DFT results

crystal	symmetry	method	remark	RPA energy of formation ΔE_f [eV per atom]
YCoSi2	Cmcm	the RPA on formation and cohesion (on r²SCAN's orbitals)	from ferromagnetic hcp Co	-0.73